Calculated properties

a free-standing (001) film of 6 cation layers cut from antipolar orthorhombic (Pbca) Hf0.5Zr0.5O2, indexed on a 10.0 × 5.2 × 5.1 Å cell, Hf and Zr in alternate planes, bare, doped with 2 Gd for Hf and 1 O vacancy per 53 Å² cell, dopants in the outermost cation layer by one-shot HSE06 on r²SCAN+rVV10 orbitals and geometries (remark: not checked against measurements; includes a lasting rearrangement of the host) → E$_{sol}$ (from bixbyite Gd$_2$O$_3$, releasing m-HfO$_2$) -0.367 eV per Gd